Computed values

Sc5In2Al (I4/mmm, #139) by r2SCAN+SOC -> electronic density of states near the Fermi level (within about 0.4 eV) 1.082 states/eV per atom
Hf2Fe3Sn (P6_3/mmc, #194), neutral vacancy on the iron sublattice, 36-atom supercell by r2SCAN -> electronic density of states near the Fermi level (within about 0.4 eV) 0.628 states/eV per atom, spin polarization ratio near the Fermi energy -17.62 %, max. atomic spin moment m_s 2.579 Bohr magnetons
Hf3Ti4C2N5 (R3m) by r2SCAN+D3(BJ)-ATM -> electronic density of states near the Fermi level (within about 0.4 eV) 0.324 states/eV per atom
RhPd8 (I4/mmm, #139), neutral hydrogen interstitial defect, 27-atom supercell by PBEsol -> electronic density of states near the Fermi level (within about 0.4 eV) 1.666 states/eV per atom
AgCuBiO4 (Imma) by r2SCAN -> electronic density of states near the Fermi level (within about 0.4 eV) 0.331 states/eV per atom, spin polarization ratio near the Fermi energy 25.53 %, max. atomic spin moment m_s 0.629 Bohr magnetons
TiTaB3 (Cmcm, #63) by HSE06 -> electronic density of states near the Fermi level (within about 0.4 eV) 0.144 states/eV per atom
Ca3GaN (Pm-3m, #221), phosphorus replacing nitrogen, substituted fraction x = 1/7 by LDA (remark: doubtful: the average over energy may be far from the value at the Fermi level itself, and can even change the other way) -> electronic density of states near the Fermi level (within about 0.4 eV) 0.717 states/eV per atom
SrPdAg4 (P-6m2, #187), platinum replacing palladium, substituted fraction x = 1/6 by PBEsol -> electronic density of states near the Fermi level (within about 0.4 eV) 0.290 states/eV per atom